At the rVV10 level, BCl [P4_2/nmc, no. 137] shows a calculated Eg (direct) of 3.091 eV.

According to HSE06, HfSi [F-43m, no. 216] has a calculated Eg (direct) of 0.525 eV.

According to RS-DDH+SOC, PbIn4P4Se [R3m, no. 160] has a calculated Eg (direct) of 1.022 eV.

According to HSE06, VCoSi [F-43m, no. 216] (+2.4% biaxial strain in (001), no Poisson relaxation) has a calculated Eg (direct) of 1.766 eV.